We ran ωB97X-D3(BJ) on the gas-phase ligand exchange Pt(acac)2 + AlI3 → Pt(acac)I + Al(acac)I2 (acac: acetylacetonate) and found that its interatomic distance R(Pt-I) of the newly created bond in the first product is 2.49 angstrom, its Mayer bond order of the first product's new platinum–iodine bond is 1.05, its net atomic charge of Pt in the first product by Hirshfeld partitioning is 0.19 e, its r_Al–O (new bond in product 2) is 1.80 angstrom, its MBO of the newly formed Al–O bond in product 2 is 1.59 and its Hirshfeld charge at the Al center of the second product is 0.38 e.